crystal  symmetry  theory  remark  ΔE$_{mix}$ vs. Fm-3m LaN and Fm-3m YN [meV per atom]
cubic La$_{3}$N$_{4}$Y  Pm-3m  LDA  doubtful: it includes the strain energy of another functional's geometry  63.61